Q: What does HSE06+D3 give for a 2D sheet of NbS2H (R3m) (2 layers)?
A: The cleavage energy Ecl is 0.3 J m-2.

Q: What does HSE06 hybrid DFT give for a Ru_Al⁰ center in RuAl12 (Im-3) (26-atom cell)?
A: The electronic DOS in a window of about ±0.4 eV centered on the Fermi energy is 0.279 states/eV per atom.

Task: estimate the HSEsol result for the (010) Pb5S2Se3 surface (Immm) (12.1 Å film).
Answer: E_vac − E_VBM 4.8 eV

As measured, bulk RbSb (P212121) has a band gap of 0.88 eV.
Q: What does r2SCAN meta-GGA give for the (001) RbSb surface (P212121) (6.4 Å film)?
A: The calculated lowest direct band-gap energy E_dir is 1.173 eV.

Q: What does HSE06 hybrid DFT give for La2Cr2CSi2 (I4/mmm)?
A: The electronic DOS in a window of about ±0.4 eV centered on the Fermi energy is 0.415 states/eV per atom.

Task: estimate the rVV10 result for Cl substituting for Se (site 1 of 4) in In3Ga3S2Se4 (P3m1) (1 in 12).
Answer: calculated gap between the highest occupied and lowest unoccupied levels 0.000 eV

Q: What does r2SCAN meta-GGA give for Hg substituting for Ga in Ti3Pt2Ga (P4/mmm) (1 in 4)?
A: The cell parameter a is 2.820 Å, the cell parameter along the c axis is 11.74 Å, the ⟨dNN⟩ (dopant site, 12-fold coordination) is 2.844 Å and the ΔV/V (per-atom volumes) is 1.520 %.

Q: What does SevenNet-l3i5 (machine-learned potential) give for Rb2KOCl (Cmcm)?
A: The enthalpy of formation is -1.4 eV/atom.

Task: estimate the DFT (PBEsol) result for Cu4Zn2Si2Te7Se (P1).
Answer: enthalpy of formation -0.2 eV/atom

Q: What does DFT-LDA give for a neutral Cl vacancy (next to 1 Cu and 1 Pd) in Cs2PdCuCl6 (I4/mmm) (30-atom cell, from the pure elements) (remark: doubtful: it includes the strain energy of another functional's geometry)?
A: The formation energy E_f is 1.8 eV.

Task: estimate the BLYP result for a V_Ta⁰ center (site 3 of 3) in Ta5WC6 (C2/m) (36-atom cell, from the pure elements) (remark: doubtful: it includes the strain energy of another functional's geometry).
Answer: formation energy E_f 1.9 eV

Task: estimate the HSE06 hybrid DFT result for a V_Pt⁰ center (next to 2 S and 4 Se) in a sheet of Pt2SSe3 (24-atom cell).
Answer: CBM depth below vacuum 4.8 eV

Task: estimate the HSE06 hybrid DFT result for the (11-20) VB3 surface (R-3m) (4.4 Å film).
Answer: electronic DOS in a window of about ±0.2 eV centered on the Fermi energy 0.210 states/eV per atom

Q: What does HSE06 hybrid DFT give for a H_i⁰ center in VWPt6 (P-6m2) (24-atom cell)?
A: The electronic DOS in a window of about ±0.4 eV centered on the Fermi energy is 0.380 states/eV per atom.

Task: estimate the DFT (PBEsol) result for a neutral N vacancy (5-fold site) in Zr5N5O2 (C2/m) (36-atom cell) (remark: doubtful: the average over energy may be far from the value at the Fermi level itself, and can even change the other way).
Answer: electronic DOS in a window of about ±0.4 eV centered on the Fermi energy 0.149 states/eV per atom

Q: What does HSE06 hybrid DFT give for the (110) MoCu surface (P4/mmm) (9.1 Å film) (remark: doubtful: it includes the strain energy of another functional's geometry)?
A: The γ_surf is 2.5 J m-2.

Task: estimate the r2SCAN meta-GGA result for Ru2Ni3Cu2 (R3m).
Answer: electronic DOS in a window of about ±0.2 eV centered on the Fermi energy 1.005 states/eV per atom, spin polarisation in the vicinity of the Fermi level -38.38 % and maximum local spin moment 0.732 μ_B

Q: What does DFT (PBEsol) give for the (100) famatinite-type InGa3N4 surface (4.6 Å film)?
A: The E_vac − E_VBM is 4.7 eV.

Task: estimate the HSE06 hybrid DFT result for the (010) CdSn5Se6 surface (C2/m) (18.8 Å film).
Answer: calculated band gap 0.4 eV

Q: What does MACE-MPA-0 (machine-learned potential) give for the (001) CrPd2Au6 surface (C2/m) (12.1 Å film) (remark: not the ground state)?
A: The γ_surf is 1.0 J m-2.

Q: What does DFT (PBEsol) give for a neutral F vacancy (site 3 of 3) in AgHgF6 (P-1) (32-atom cell, from the pure elements)?
A: The formation energy E_f is 0.8 eV.

Q: What does r2SCAN meta-GGA give for an As_Te center (6-fold site) in Y3In3ZrTe8 (R-3m) (12.5% As)?
A: The cell parameter a is 8.594 Å, the cell parameter along the c axis is 23.05 Å, the ⟨dNN⟩ (dopant site, 6-fold coordination) is 2.979 Å and the ΔV/V (per-atom volumes) is -6.165 %.

Q: What does r2SCAN meta-GGA give for a V_Sn⁰ center in Ca2SnS4 (Pbam) (28-atom cell)?
A: The M_tot per cell is 4 μ_B and the maximum local spin moment is 0.594 μ_B.

Q: What does r2SCAN+SOC give for the (100) LaRh2P2 surface (P4/nmm) (6.2 Å film)?
A: The γ_surf is 1.2 J m-2.

Task: estimate the HISS result for hexagonal LaH3O3 (P63/m).
Answer: calculated band gap 6.3 eV

Q: What does HSE06 hybrid DFT give for KLiPdCl6 (P312)?
A: The calculated largest Eg near the Fermi energy is 2.866 eV and the calculated gap between the highest occupied and lowest unoccupied levels is 2.866 eV.

Task: estimate the optPBE-vdW result for a neutral Cu vacancy in BaCu2Al3 (Cmcm) (24-atom cell, from the pure elements) (remark: doubtful: it includes the strain energy of another functional's geometry).
Answer: formation energy E_f 1.2 eV

Q: What does DFT (PBEsol) give for a P_Se center in Ag3NO3Se (R3c) (1 in 4)?
A: The ΔE_sub is -5.0 eV.

Task: estimate the r2SCAN meta-GGA result for Nb2RuSi2 (P4/mbm).
Answer: cell parameter a 6.089 Å, cell parameter along the c axis 4.081 Å, volumetric mass density 7.530 g/cm3, average nearest-neighbor distance 2.485 Å and minimum nearest-neighbour distance 2.356 Å

Task: estimate the vdW-DF2 result for a B_C center in RbCuC2 (P42/mmc) (1 in 16) (remark: doubtful: it includes the strain energy of another functional's geometry).
Answer: ΔE_sub 1.9 eV

Q: What does DFT (PBEsol) give for Ti3Fe5RuGe3 (Imm2)?
A: The compression modulus is 236 GPa.

Q: What does DFT (PBEsol) give for a Ga_Sn center (site 2 of 2) in CaLaRu2Sn2 (P4mm) (1 in 8)?
A: The electronic DOS in a window of about ±0.4 eV centered on the Fermi energy is 0.566 states/eV per atom.